Calculated properties

crystal  symmetry  method  computed smallest valence-to-conduction band gap at the same k-point [eV]
Mg4S3Te  P3m1  HSE06 hybrid DFT  2.270
CsKAgLaCl6  F-43m  HSE06@PBE  5.780